Computed values

formula & space group & system & method & remark & result \\
\hline
CaY2Te3 & P-3m1 & (11-20) surface, 8.7 Å film & r²SCAN & - & average nearest-neighbor distance ⟨d$_{NN}$⟩ 3.028 Å; geometric slab thickness excluding atomic radii 7.066 Å; minimum interatomic distance 2.923 Å \\
PSc$_3$ & No. 62 & neutral missing P atom, scandium-rich, 32 atoms/cell & r²SCAN & - & E$_{form}$ 0.82 eV \\
ThCu2P2 & P-3m1 & (11-20) surface, 4.0 Å film & r²SCAN & - & calculated min. direct gap 0.709 eV \\
BaCrO$_7$P$_2$ & No. 2 & neutral missing O atom (site 3 of 7), pure-element reservoirs, 44-atom supercell & r²SCAN & - & E$_{form}$ 4.35 eV \\
MgNiO$_4$Zn$_2$ & No. 65 & - & GGA-PBEsol & doubtful & average electron effective mass 1.19 mₑ \\
BiCl$_6$MgRb & No. 149 & neutral Cl interstitial, supercell of 27 atoms & r2SCANh & - & calculated widest band gap in the vicinity of the Fermi level 3.984 eV; total spin moment m$_s$ of the cell 1 μ_B; maximum spin magnetic moment on a single atom 0.487 μ_B \\
In$_2$NP & No. 25 & neutral In interstitial, supercell of 24 atoms & r²SCAN & - & largest host-atom relaxation distance 1.838 Å \\
Ca$_2$CrO$_6$Sb (010) surface & No. 14 & slab thickness = 8.3 Å & r²SCAN & - & average nearest-neighbor distance ⟨d$_{NN}$⟩ 1.933 Å; geometric slab thickness excluding atomic radii 7.575 Å; minimum interatomic distance 1.668 Å \\
Ca$_3$Se$_4$Sn & No. 221 & - & GGA-PBEsol & - & bulk modulus B 54 GPa \\
Cd$_6$MnNi & No. 123 & - & DFT-LDA & - & magnetic moment per atom 0.43 Bohr magnetons per atom \\
Si$_2$Ti$_2$W & No. 127 & neutral missing W atom, supercell of 30 atoms & HISS & - & DOS near E$_F$ (about ±0.4 eV) 0.329 states/eV per atom \\
rutile GeO2 & P42/mnm & Ta substituting for Ge, 1 in 16 & vdW-DF3-opt1 & doubtful & energy of substitution -2.55 eV \\
Ruddlesden-Popper Ba2SnO4 & I4/mmm & - & r²SCAN & - & average electron effective mass 0.39 mₑ \\
Co$_2$Ge$_2$Zr (100) surface & No. 139 & slab thickness = 3.8 Å & r2SCAN+rVV10 & - & DOS near E$_F$ (about ±0.2 eV) 0.782 states/eV per atom \\
FeF2 & C2/m & (100) surface, 7.7 Å film & DFT-LDA & not the ground state & calculated bandgap energy 0.00 eV \\
CaCu3S3 & R-3 & - & HISS & - & DOS near E$_F$ (about ±0.4 eV) 0.445 states/eV per atom \\
ZrPt5As & P4/mmm & - & vdW-DF3-opt2 & - & DOS near E$_F$ (about ±0.4 eV) 0.425 states/eV per atom \\
AsS$_2$Y$_3$ (10$\bar{1}$0) surface & No. 164 & slab thickness = 13.6 Å & GGA-PBEsol & - & work function φ 3.42 eV \\
D022 vanadium trialuminide & - & Cr substituting for vanadium, 20% Cr-doped & GGA-PBEsol & - & unit-cell edge length a 3.737 Å; c-axis length 8.204 Å; ⟨d$_{NN}$⟩ (dopant site, 12-fold coordination) 2.723 Å; relative change in mean atomic volume -0.682 % \\
Ge$_{11}$Sn & No. 21 & neutral missing Ge atom (site 5 of 5), supercell of 24 atoms & HSEsol & - & DOS near E$_F$ (about ±0.4 eV) 0.163 states/eV per atom \\
AgAuLiO$_4$P & No. 82 & - & r²SCAN & - & directional harmonic mean hole mass ⟨1/m$_h$*⟩⁻¹ 3.273 mₑ \\
LaPtAuSi2 & P4/nmm & (100) surface, 10.8 Å film & GGA-PBEsol & - & DOS near E$_F$ (about ±0.2 eV) 0.498 states/eV per atom \\
KNaPdS2 & Cmc21 & (010) surface, 22.0 Å film & HSE & - & ionization potential (IP) 4.26 eV \\
CuFePd$_3$ (001) surface & No. 63 & slab thickness = 7.7 Å & HSE & doubtful: the cells may be in different spin or electronic states, so their differences needn't come from the stated change & DOS near E$_F$ (about ±0.2 eV) 0.252 states/eV per atom; spin polarization ratio near the Fermi energy -15.22 %; maximum spin magnetic moment on a single atom 3.762 μ_B \\